SiGe (F-43m) with Mn on 6.25% of the Si sites (1.5×10²¹ cm⁻³), ordered alloy, periodic array of neutral dopants, at the undoped r2SCAN lattice, no spin-orbit coupling
functional: HSE06 on r²SCAN geometries
remark: not checked against measurements; unreliable, as the coarse k-mesh may polarize the carriers falsely; its carriers are neither clearly free nor bound
exchange splitting of the conduction band minimum (minority minus majority spin): -0.134 eV

crystalline SiGe (F-43m) containing 6.25 Mn_Ge impurities per hundred Ge sites (1.5×10²¹ cm⁻³), ordered alloy supercell, periodic charge-neutral doping, pristine r2SCAN lattice constants, SOC not included
functional: HSE06 on r²SCAN geometries
remark: not checked against measurements; unreliable, as the coarse k-mesh may polarize the carriers falsely; its carriers are neither clearly free nor bound
exchange splitting of the conduction band minimum (minority minus majority spin): -0.260 eV